Calculated properties

HfZrO4 [Pc], C on O's site next to W on Hf's site, polar orthorhombic phase, Hf and Zr in alternate (001) planes, charge +1, spin 1/2, on the O site with 2 Hf and 1 Zr at a mean 2.11 Å, about C1 symmetry, nucleus: Zr with 6 O at 2.03 to 2.26 Å and 1 C at 2.36 Å, 2.36 Å from the atom with the most spin by DD-PBE0 on HSE06 geometries (remark: this charge is never the stable one) -> net spin on the atom (in its Voronoi cell) -0.002 electrons
the transition state of the gas-phase ligand exchange TaCl5 + Ga(CH3)3 → Ta(CH3)Cl4 + Ga(CH3)2Cl, singlet path, step 1 of 2 by ωB97X-D3(BJ) -> Ga-Cl distance (bond that the reaction forms) 2.83 Å, Ga-Cl Mayer bond order (bond that the reaction forms) 0.11